Fr2NaInF6 (space group Fm-3m) was studied in SCAN+rVV10 (remark: doubtful), where its orientationally averaged effective hole mass (harmonic average) equals 3.335 m_e.
A sheet of ZrSnSe4 (space group Cmc21) (1 layer) was studied in LDA, where its orientationally averaged effective hole mass (harmonic average) equals 0.469 m_e.